First-principles data

aminated monoclinic HfO2(001), with 3.8 bridging NH2 and 3.8 bridging OH per nm², surface Hf atom (bonded to 5 O and N, and to F of the adsorbate; 1.2 Å below the adsorbate-free surface's top heavy atom; one of 2 alike) beside reacted MoF6 (split into F5Mo (on O) and F (on Hf)), coverage 0.95 per nm² by HSE06 ΔSCF on r²SCAN+rVV10 geometries (remark: its lab check passed, but had no case like this; the surface is metastable, as it has a lower form; its calibration, in a metal, may not carry over; other products may be lower; less sure for a transition metal in a compound) -> core-level Hf 4f7/2 binding energy (from the vacuum level of the adsorbate-free surface, calibrated to one measured line) 20.65 eV